{"formula": "Ta3W2B", "sg": "Cmcm", "case": "(010) surface", "xc": "r2SCAN", "vacuum work function [eV]": 4.0}
{"formula": "(100) τ-manganese aluminum surface", "xc": "r2SCAN", "vacuum work function [eV]": 4.1}